DFT results

Within r²SCAN, an O atom (bonded to 3 In and 1 Zn; 3.78 Å from the defect) at an O vacancy (charge +2; the missing O was bonded to 3 In and 1 Zn; nearest metals In at 2.2 Å, In at 2.4 Å, In at 2.8 Å, In at 3.3 Å and Zn at 3.5 Å) in low-density amorphous InGaZnO4 (5.53 g/cm³) (remark: not checked against measurements; a learned potential made the glass; includes a lasting rearrangement of the glass; without the cell's charged background, about 0.2 eV higher per unit of positive charge; with the core hole its sign may differ) is found to have an initial-state chemical shift of the O 1s binding energy from its mean in the defect-free film of 0.31 eV and a ΔEB(O 1s, initial state) with respect to the same site in the defect-free cell of 0.07 eV.